## C13H14FeO5 (space group P-1)
r²SCAN+rVV10 results
m* of holes at 6° from the a-axis: 7.4 m0
hole effective mass m_h* at 12° to the [11̄1] axis: 21 m0

## RbNaAs2O6 (space group C2/c)
r2SCAN meta-GGA results
hole effective mass m_h* at 4° from the (100) normal: 9.1 m0
effective mass of holes at 4° to the c-axis: 18 m0
hole mass along the b-axis: 40 m0